Simulation summary

We ran HLE16 on tetragonal Mn₂GeSe₄ (I-42m, tetragonal) and found that its average electron effective mass is 0.91 m_0.
We ran PET-OMat-S (machine-learned potential) on monoclinic Mo₂S₂SeTe (P2₁/m, monoclinic) (remark: doubtful: it relaxed to a cell whose proportions differ from the given one's by over 8%) and found that its softest optical mode frequency at q = 0 (negative if unstable) is 49.58 cm⁻¹.
When hexagonal IrSb (P6₃/mmc, hexagonal) is calculated with r2SCAN+SOC, the V/N is 19.6 A^3/atom.
We ran DFT (PBEsol) on hexagonal Ti₄GaC₂O (P-6m2, hexagonal) and found that its softest optical mode frequency at q = 0 (negative if unstable) is 107.5 cm⁻¹.
When cubic Ti₆NiAl (Pm-3, cubic) (under biaxial strain of +1% in the (001) plane, other dimensions fixed) is calculated with r2SCAN+rVV10, the calculated E_gap is 0.00 eV.
In the lab, InSe (phase not stated) shows a formation enthalpy of -118 kJ/mol (powder, 298.15 K, uncertainty 13 kJ/mol, auxiliary data not documented, oxygen combustion calorimetry). We ran MS0 on CsCl-type InSe (Pm-3m) and found that its ΔE_f is -0.10 eV/atom.
We ran PET-OMat-S (machine-learned potential) on trigonal CrMoP₂ (P-3m1, trigonal) and found that its V/N is 13.5 A^3/atom.
When rhombohedral Pb₃MgSe₄ (R-3m, rhombohedral) is calculated with DFT (r2SCAN), the lattice parameter a is 4.231 Å, the c is 42.11 Å, the theoretical density is 7.339 g/cc, the mean NN distance is 2.974 Å, the minimum first-shell coordination distance d_min of Pb is 3.057 Å and the first-shell Pb bond distance (max.) is 3.095 Å.
We ran DFT (r2SCAN) on trigonal InGa₃AsSb₃ (P3m1, trigonal) and found that its V/N is 28.9 A^3/atom.
We ran DFT (LDA) on orthorhombic Rb₂Ag₂HfSe₄ (C222, orthorhombic) and found that its V/N is 27.2 A^3/atom.
When LaPt2Ge2 (I4/mmm) is calculated with r2SCAN-L, the DOS within ~0.4 eV of E_F is 0.625 states/eV per atom.
When cubic WCo₇ (Fm-3m, cubic) is calculated with PET-OMat-S (machine-learned potential), the ΔE_f is 0.07 eV/atom.